First-principles data

compound	space group	theory	remark	mixing enthalpy with respect to P3̄m1 GeI₂ and P3̄m1 GeBr₂ [meV/atom]
monoclinic ordered GeI₀.₇₅Br₁.₂₅	No. 8	SCAN0	doubtful: it includes the strain energy of another functional's geometry	-1.702